Simulation summary

crystal, space group, case, method, remark, result
gaseous Zr(NMe2)2(OH)2, -, name: bis(dimethylamido)dihydroxozirconium, G0W0@ωB97X-D3(BJ)//ωB97X-D3(BJ), not checked against measurements, "E_B of occupied level 13 (numbered from the HOMO, degenerate levels grouped) 16.1 eV; E_B of occupied level 14 (numbered from the HOMO, degenerate levels grouped) 19.6 eV; E_B of occupied level 15 (numbered from the HOMO, degenerate levels grouped) 22.7 eV; E_B of occupied level 16 (numbered from the HOMO, degenerate levels grouped) 26.8 eV; E_B of occupied level 17 (numbered from the HOMO, degenerate levels grouped) 29.3 eV; E_B of occupied level 18 (numbered from the HOMO, degenerate levels grouped) 36.5 eV"
bare TiN(100), -, "Cl atom (bonded to Ti of the surface) of the adsorbed product of the step TaCl5 → TaCl4* + Cl*, coverage 0.86 per nm²", r2SCAN ΔSCF on r2SCAN+rVV10 geometries, "its lab check passed, but had no case like this; the product may have lower forms", "binding energy of the Cl 2p3/2 photoemission line (zero at the Fermi level, calibrated using one measured line) 197.92 eV"
[Fe(C3H2O4)(OH)(H2O)2]⁻(aq), -, "trigonal bipyramidal, quintet, ligand bound by 2 carboxyl O; ligand, in any protonation state: malonate", B3LYP-D4/C-PCM with no outer waters, -, highest normal-mode frequency (harmonic) 3837 cm^-1
"amorphous mixed oxide of indium, gallium and zinc in the atomic proportions 3:1:1", -, "In atom (bonded to 6 O; 3.92 Å from the defect) at an O vacancy with one H 4.0 Å away (charge -1; as H on metal; the missing O was bonded to 2 In and 2 Zn; the metals nearest to the vacant site are Ga at 1.6 Å, In at 1.6 Å, Zn at 2.1 Å, Ga at 3.2 Å and Zn at 3.4 Å)", LAK on r2SCAN geometries, "such values missed their lab check, which had only other elements; a learned potential made the glass; it may ionize in a larger cell; metals trap two of the electrons, and in HSE06 such forms are almost never as stable as charge +1", ¹¹⁵In C_Q 158 MHz
am-Ga2O3, -, "O atom (bonded to 3 Ga; 3.39 Å from the defect) at interstitial H (charge -1; as H on metal; nearest metals Ga at 1.6 Å, Ga at 1.8 Å, Ga at 2.8 Å, Ga at 2.9 Å and Ga at 3.0 Å)", LAK on r2SCAN geometries, such values missed their lab check; a learned potential made the glass; usually not the lowest form at this charge, nuclear quadrupole coupling constant C_Q of ¹⁷O 4.90 MHz
Si–H oxidation in Si(GeH3)(SiH3)2–H (SiGe cluster model) by H2O2(aq), -, "stepwise oxidation mechanism, 3 additional explicit waters, etchant concentration 1 mol/L", PBE0-D3(BJ)/SMD//B3LYP-D4, "this method missed its lab check; in ωB97M-V/SMD it lies below a neighboring minimum, so is no barrier from that side", free energy of activation from the separated reactants to the first transition state at 25 °C (Si–O bond formation with 2 hydrogen transfers) 98.1 kJ mol⁻¹
"Si0.5Ge0.5(100)-(2×1):H, one H per dimer atom, with an F areal density of 4.9 nm⁻² replacing H", -, "recoil ejection of SiF2 from the surface, T = 0 K, supercell area 1.22 nm², outward normal recoil of the whole SiF2 species, with its Si atom 3.01 Å deeper than the topmost atom and 2 Si–Si bonds to the surface", r2SCAN molecular dynamics, not checked against measurements; the threshold for a recoil of one of its atoms alone could be quite different, energy threshold for recoil-induced ejection (E_thr) 5.36 eV; threshold recoil energy / frozen-atom removal energy 1.44
N diffusion along the coincident-site Mo(110)/TiN(111) heterointerface (Ti-terminated TiN), -, "periodic interface cell with 14:13 surface cells, 0.8° between the lattices, TiN strain 0.2% × -2.7%", RPBE, the same calculation in r2SCAN missed its lab check; an idealized interface, N interstitial migration barrier along [-111] 2.04 eV; N interstitial migration barrier along [1-12] 2.04 eV
α-quartz silicon(IV) oxide, -, "nearest-neighbor Mg_Si–F_i pair, ground-state structure at each charge state q", DFT (r2SCAN), not checked against measurements, "V_rel (q = -2, E_F = VBM) 22.4 Å^3; relaxation volume ΔV_rel of the -2 charge state, Fermi energy at the conduction band edge -7.4 Å^3"
single P atom adsorbed on W(211), -, -, DFT (PBEsol), the same calculation in r2SCAN+rVV10 missed its lab check on barriers, hopping barrier along the easiest diffusion direction 0.607 eV; adatom migration barrier for hopping in the second most favorable direction 1.237 eV
cubic zinc monoselenide, -, "Se_Zn center, spin magnetic moments of 0 and 1 μB in charge states 0 and -1, respectively", hybrid DFT (HSE06), from an extrapolated curve; such values missed their lab check, structural relaxation energy of the q = -1 state from the atomic positions of the q = 0 state 1.05 eV
zinc-blende CdTe, F-43m, "P on Te's site next to a vacancy of Cd, charge -2, C3v symmetry", PBEsol at r2SCAN's lattice, -, "P–Cd separation averaged over 3 neighbours of the defect's phosphorus atom (64-site supercell, single-k-point sampling) 2.515 angstrom"
"amorphous mixed oxide of indium, gallium and zinc in the atomic proportions 4:1:1", -, "11 O atoms (those within 4 Å of the defect) at an O vacancy (charge +2; the missing O was bonded to 2 In and 1 Ga; nearest metals In at 2.5 Å, Ga at 2.6 Å, In at 2.6 Å, In at 3.2 Å and In at 3.5 Å)", DFT (r2SCAN), "not checked against measurements; a learned potential made the glass; without the cell's charged background, about 0.2 eV higher per unit of positive charge", site-averaged initial-state O 1s CLBE shift relative to the same sites without the defect 0.14 eV
"Ge(100)-(2×1) with one OH and one H on each dimer, all OH on the same side of the dimer row, after replacing 0.8 OH per nm² by F", -, 1.28 nm² slab cell, RPBE//r2SCAN+rVV10, r2SCAN+rVV10 missed its lab check on level shifts, "ΔV_vac relative to the unmodified surface, referenced to the bulk-like potential in the slab interior 0.25 eV"
"thermal-mode ALD Pt on Pt(111) (precursor: PtF6, co-reactant: H2O)", -, "doses: 10 Pa for 2 s then 100 Pa for 10 s, with 5 s purges", a mean-field microkinetic model on r2SCAN+rVV10//rev-vdW-DF2 (worse than guessing on published processes), "this model missed its lab check; saturation is unsure, as dense layers rebuild the surface; etching; that may be false, as this functional puts deposition too far uphill", "net GPC (Pt, 400 °C) -0.27 atoms/nm²"
"amorphous mixed oxide of indium, gallium and zinc in the atomic proportions 3:2:1", -, "O atom (bonded to 2 In and 1 Ga; 2.77 Å from the defect) at an O vacancy (charge +2; the missing O was bonded to 1 In and 2 Ga; nearest metals Ga at 1.7 Å, In at 2.3 Å, Ga at 2.9 Å, Ga at 3.0 Å and In at 3.5 Å)", LAK on r2SCAN geometries, "such values missed their lab check; a learned potential made the glass; the sign means little, as η is near 1", nuclear quadrupole coupling constant C_Q of ¹⁷O -2.94 MHz
atomic S on the Si-terminated C49-TiSi2(021) surface, -, "axes a < c < b, 1.2 S atoms/nm², most stable site", rev-vdW-DF2, this method missed its lab check on pure metals; the real surface would probably be partly covered by its own adatoms, "ΔE_S = E(S*) − E(*) − [E(H2S, gas) − E(H2, gas)] -2.00 eV"
"bare NiSi(010), in the setting Pnma, whose b is the shortest axis", -, "C atom (bonded to 3 H and N) of intact adsorbed MeNH2, coverage 0.89 per nm²", r2SCAN on r2SCAN+rVV10 geometries, "the thin slab distorts; the surface is metastable, as it has a lower form", "C Bader charge (ground state) 0.23 e; final-state partial charge on C from Bader analysis, including the charge of the core hole -0.83 e; Bader electrons gained by the adsorbate upon core-hole creation (overestimates the charge transfer) 0.41"
amorphous In-Ga-Zn oxide (In:Ga:Zn = 1:2:1), -, "In atom (bonded to 5 O at 2.07 to 2.19 Å), defect-free, quenched sample 7", DFT (r2SCAN), "such values missed their lab check, which had only other elements; a learned potential made the glass; the sign means little, as η is near 1", ¹¹⁵In C_Q 262 MHz; electric field gradient asymmetry parameter 1
gas-phase protolysis TiCp(OH)Cl2 + H2O → TiCp(OH)2Cl + HCl, -, -, ωB97X-D3(BJ), -, "interatomic distance R(Ti-O) of the newly created bond in the first product 1.79 angstrom; Mayer bond order of the new Ti-O bond in the first product 1.15; net atomic charge of Ti in the first product by Hirshfeld partitioning 0.47 e; H-Cl distance (new bond, second product) 1.28 angstrom; second-product Mayer bond order for the newly created H–Cl bond 0.99"
metallic silver (Ag), #225, C in an interstitial site at the coherent twin boundary with (111) twin plane, r2SCAN (VASP), not checked against measurements, segregation energy at the lowest-energy site in the fault (negative = bound) -0.091 eV
"SiBCN (amorphous, 8 at% H, model formula Si28B24N54C8H10)", -, "reaction B-N + CH3OH → B-OCH3 + H-N of one molecule with one B-N bond, one typical site, d(B–N) = 1.44 Å, attacked B bound to 2 N + 1 C, leaving N to 2 B + 1 Si, ∠(attacked–leaving–neighbor) = 117°, 121°", transition-state theory on r2SCAN+rVV10, not checked against measurements; the glass is a bond-switching model; other bonds change too; this glass's gap and easiest reactions may be those of defects; the attacked bond doesn't fully break; no tunnelling or back reaction, log10 of the rate constant in s⁻¹ from the pre-reaction complex at 400 °C -1.1; log10 of the rate constant in s⁻¹ from the pre-reaction complex at 900 °C 4.4
"amorphous mixed oxide of indium, gallium and zinc in the atomic proportions 2:3:1", -, "O atom (bonded to 2 In and 1 Ga; 2.46 Å from the defect) at interstitial H (charge +1; as a hydroxyl; nearest metals Ga at 2.4 Å, Ga at 2.5 Å, Ga at 3.2 Å, Ga at 3.2 Å and In at 3.5 Å)", HSE06 on r2SCAN geometries, such values missed their lab check; a learned potential made the glass; includes a lasting rearrangement of the glass, nuclear quadrupole coupling constant C_Q of ¹⁷O 4.55 MHz
"amorphous mixed oxide of indium, gallium and zinc in the atomic proportions 2:1:1", -, "O atom (neighbours Ga at 1.83 Å (which has 4 O), Zn at 1.90 Å (4 O), In at 2.11 Å (6 O)), quenched structure 7, no defects, broadening of 1 eV, energy axis shifted so the ZnO peak matches experiment", LAK with a full core hole on r2SCAN geometries, such values missed their lab check; a learned potential made the glass, "photon energy at which the O K-edge absorption cross section first reaches 0.25 Mb 532.19 eV; O K-edge XAS intensity-weighted average energy (IWAE, 528–548 eV) 538.76 eV; O K-edge XANES peak energy (peak 1 of 3) 533.6 eV; O K-edge absorption peak energy (2nd of 3 peaks) 535.8 eV; photon energy at the 3rd of 3 O K-edge absorption maxima 538.5 eV"